| Crystal | Space group | Case | Functional | Remark | Result |
|---|---|---|---|---|---|
| substitutional H on an O site in amorphous indium aluminum oxide (In/Al = 2/1) | - | averaged over sites | hybrid DFT (HSE06) | a learned potential made the glass; not checked against measurements; the RPA puts such levels lower in energy; some of its traps are shallow in r2SCAN, and may ionise in a larger cell; at some sites another trap is over 1 eV lower | charge-state transition level (+/−) under the CBM -0.66 eV; trap depth below EC of the (+1/-1) level, after any downhill migration hop in each charge state -0.77 eV |
| Ni at the coincidence-site-lattice interface Rh(111)/bcc Ta(110) | - | one solute atom per 0.75 nm², with Ta strained -0.4% and -2.4% to fit a 6:5 surface-cell match at 19.5° rotation | DFT (r2SCAN) | not checked against measurements; an idealized interface, with no sites tried inside the Ta; the host has moments that may be an artifact; the conductor would break within itself first | segregation energy E_seg^surf for the Ta free surface exposed by fracture, measured from a substitutional bulk Rh site (< 0 if bound) -0.36 eV |
| TS2 for the aqueous H2O2 oxidation of the Si-Si bond in the SiH2(SiH3)-SiH3 silicon cluster | - | 2 further explicit waters, etchant at 1 mol/L, multistep oxidation; at this point: Si-O forms, Si-Si breaks and O-O breaks | ωB97M-V/SMD//B3LYP-D4 | - | Si-Si Wiberg bond order (bond to the leaving group) 0.85; intrinsic atomic orbital (IAO) charge on the Si center 0.16 e; intrinsic atomic orbital (IAO) charge of the departing silicon 0.59 e; Wiberg bond index of the forming Si–O bond 0.10 |
| polar Pca2_1 HfO2(111) slab between the (0001) faces of two ruthenium electrodes shorted together | - | 6 cation planes thick, hcp Ru strained to fit the film, abrupt single-domain model, polarization counted from cubic fluorite, with 1/2 O added and 1/2 H added for each outermost cation at its top interface, polarized toward the top interface | RPBE on r2SCAN+rVV10 geometries | not checked against measurements | through-thickness electric field in the film (positive along P, negative against it) 1.4 MV/cm |
| monoclinic HfO2 | P21/c | Zr on Hf's site next to interstitial N, charge +1 | DFT (r2SCAN) | - | 2-atom average QTAIM charge for the higher-valued of 2 kinds of O site 3.1 Å from the defect centre -1.27 e; net atomic charge from Bader analysis for one Hf atom 3.1 Å from the center of the defect 2.65 e; net atomic charge from Bader analysis for one Hf atom 3.3 Å from the center of the defect 2.65 e; net atomic charge from Bader analysis for one Hf atom 3.4 Å from the center of the defect 2.65 e; net atomic charge from Bader analysis for one O atom 3.5 Å from the center of the defect -1.35 e; net atomic charge from Bader analysis for one Hf atom 3.5 Å from the center of the defect 2.66 e |
| reaction MoCp(CO)2(NO)* → MoCp(CO)(NO)* + CO* on Mo(111) | - | - | optB88-vdW//rev-vdW-DF2 | the same calculation in rev-vdW-DF2 missed its lab check; an adsorbate's ring lies on the surface, and has nearly left its metal; it probably has a faster way to split | energy barrier for the surface reaction from the adsorbed initial state 0.12 eV |
| Al(CH3CH(CH2)CH3)2(acac)* → Al(CH3CH(CH2)CH3)2* + acac* on the Al/Ru-terminated RuAl(110) surface | - | acac: acetylacetonate | RPBE//rev-vdW-DF2 | this method puts whole depositions too far uphill | reaction energy relative to isolated adsorbed species, without coadsorbate interactions 0.09 eV |
| non-crystalline In–Ga–Zn oxide with [In]:[Ga]:[Zn] = 1:4:1 | - | O atom (bonded to 3 Ga; 3.72 Å from the defect) at interstitial H (charge +1; as a hydroxyl; nearest metals Zn at 2.5 Å, Ga at 2.5 Å, Ga at 2.6 Å, Zn at 2.6 Å and Ga at 2.7 Å) | LAK on r2SCAN geometries | such values missed their lab check; a learned potential made the glass | C_Q(¹⁷O) 4.95 MHz |